## amorphous InGaZnO4 of low density (4.75 g/cm³), H atom (of a hydroxyl; nearest O at 0.993 and 1.84 Å; its O has Zn at 2.01 Å (which has 4 O), Ga at 2.15 Å (5 O), In at 2.30 Å (5 O)) at interstitial H (charge +1; as a hydroxyl; nearest metals Zn at 2.5 Å, Ga at 2.6 Å, Zn at 2.6 Å, In at 2.6 Å and In at 2.8 Å)
HSE06 on r²SCAN geometries results
remark: such values missed their lab check, which had only other elements; a learned potential made the glass
quadrupole coupling C_Q of ²H: 0.216 MHz
field-gradient asymmetry η: 0.02